Calculated properties

Formula, Symmetry, System, Theory, Density of states N(E) averaged over approximately EF ± 0.4 eV [states/eV per atom]
Nb14VSn, "P4/mmm, #123", "neutral vacant niobium site (Va_{Nb}) (site 2 of 5), supercell size: 32 atoms", HSE06, 0.838